Formula, Symmetry, Case, Theory, Result
β-Li2SO4, P21/c, -2% uniaxial strain along [010], RPBE, energy difference ΔE with respect to the unstrained lattice 0.823 meV/atom; axial stress under uniaxial loading (tensile positive) -1.001 GPa
tetragonal W₂TiGeSi₅, I4mm, under biaxial strain of +2% in the (001) plane, PBEsol, strain along the (001) plane normal -0.845 %